DFT results

Compound, Case, Functional, Remark, Result
clean copper (111) surface, "reaction benzaldehyde → C7H5O* + H* (by C-H scission), in-plane cell area 0.88 nm²", rev-vdW-DF2//r2SCAN+rVV10, not checked against measurements, "ΔE, separated reactants → adsorbed products -0.04 eV"
H-covered GaN(0001), "reaction H* + H* → H2(g) (recombinative desorption) at two neighbouring top atoms (B-H and Ga-H), H on three top atoms in four, 1.05 nm² cell", HSE06-D3(BJ)//r2SCAN+rVV10, not checked against measurements, "reaction energy with products at infinite separation 1.91 eV; reaction energy to the adsorbed products, before desorption 1.77 eV; product desorption energy 0.14 eV"
clean ruthenium (0001) surface, "reaction HfCp(NMe2)3 → C11H22HfN3* + H* (by C-H scission; HfCp(NMe2)3 = (cyclopentadienyl)tris(dimethylamido)hafnium) at a full inhibitor layer of butylamine (bound by BuNH2 → C4H10N* + ½ H2; 2.5 per nm²), less one molecule per cell,, in-plane cell area 1.57 nm²", rev-vdW-DF2//r2SCAN+rVV10, not checked against measurements, "ΔE, separated reactants → adsorbed products -1.59 eV"
amorphous Ta2O5 with 4.7 OH per nm², "reaction [C4H9S]* + Ru(EtCp)2 → EtCp* + [C4H9S]Ru(EtCp) (Ru(EtCp)2 = bis(ethylcyclopentadienyl)ruthenium) at a full inhibitor layer of butanethiol (bound by BuSH + OH* → C4H9S* + H2O; 3.1 per nm²), less one molecule per cell,, 1.27 nm² cell", rev-vdW-DF2//r2SCAN+rVV10, not checked against measurements; one patch of a glass that a learned potential made; the slab has a lower form, E(separated products) − E(separated reactants) 1.36 eV
(CH₃)₃CN loss from MoO((CH₃)₃CN)* to give MoO* + (CH₃)₃CN* on molybdenum (111), -, RPBE//rev-vdW-DF2, this method puts whole depositions too far uphill, "energy change of the surface reaction, each species adsorbed on its own 0.73 eV"
"TiN (100), bare", "reaction [C4H10O3P]* + Mo(cht)(CO)3 → [C4H10O3P]Mo(cht)(CO)2* + CO (Mo(cht)(CO)3 = tricarbonyl(cycloheptatriene)molybdenum) at a full inhibitor layer of butylphosphonic acid (bound by BuPO3H2 → PC4H10O3* + ½ H2; 5.6 per nm²), less one molecule per cell,, in-plane cell area 1.78 nm²", optB88-vdW//r2SCAN+rVV10, not checked against measurements; a spectator ligand has slipped on or left its metal, "ΔE, separated reactants → adsorbed products 2.44 eV; E(separated products) − E(separated reactants) 2.50 eV"
formation of cyclo[CH₂CH₂CH₂CH₂CHCH]* and H* from cyclo[CH₂CH₂CH₂CH₂CH₂CH]* on the Rh(211) facet, -, r2SCAN+rVV10//rev-vdW-DF2, not checked against measurements; the slab's lower magnetic state isn't used, "energy change of the surface reaction, each species adsorbed on its own -0.66 eV"
"hydroxylated monoclinic HfO2(-111), with 2.3 terminal OH and 2.3 bridging OH per nm²", "reaction O-H* + O-MoO2Cl* → (O)2MoO2* + HCl (later ligand exchange; following O-H* + MoO2Cl2 → O-MoO2Cl* + HCl; the grafted Mo is bonded to two O of the surface), 1.31 nm² cell", RPBE//r2SCAN+rVV10, not checked against measurements, "reaction energy with products at infinite separation 1.05 eV; reaction energy to the separated products at the best site found 0.91 eV; reaction energy to the adsorbed products, before desorption 2.41 eV"
clean cobalt (0001) surface, "reaction AcOH → OAc* + H* (by O-H scission; AcOH = acetic acid), in-plane cell area 0.84 nm²", RPBE//r2SCAN+rVV10, not checked against measurements, "E(adsorbed products) − E(separated reactants), with the surface annealed -0.43 eV"
"amorphous SiO₂ with a methylated surface, used as a model of SiOCH, having 2.8 Si-CH₃ and 1.4 OH per square nanometer", "reaction [C2H3O2]* + Ru(C6H6)(chd) → [C2H3O2]Ru(C6H6)* + chd (Ru(C6H6)(chd) = (benzene)(1,3-cyclohexadiene)ruthenium) at a full inhibitor layer of acetic acid (bound by AcOH + OH* → C2H3O2* + H2O; 0.7 per nm²), in-plane cell area 1.45 nm²", optB88-vdW//r2SCAN+rVV10, not checked against measurements; one patch of a glass that a learned potential made; the separated products may be too high; the slab may have a lower form, E(separated products) − E(separated reactants) 2.89 eV
elementary step CH₃CNCH₃* → CH₃NCCH₂* + H* at the Al/Ni-terminated (110) surface of NiAl, -, rev-vdW-DF2, not checked against measurements, "energy change of the surface reaction, each species adsorbed on its own 0.23 eV"
amorphous WO3 with 4.1 OH per nm² (a model of tungsten's native oxide), "reaction [C4H9S]* + MoO2Cl2 → Cl* + [C4H9S]MoO2Cl at a full inhibitor layer of butanethiol (bound by BuSH + OH* → C4H9S* + H2O; 4.1 per nm²), 1.46 nm² cell", optB88-vdW//r2SCAN+rVV10, not checked against measurements; one patch of a glass that a learned potential made; the separated products may be too high, E(separated products) − E(separated reactants) 0.55 eV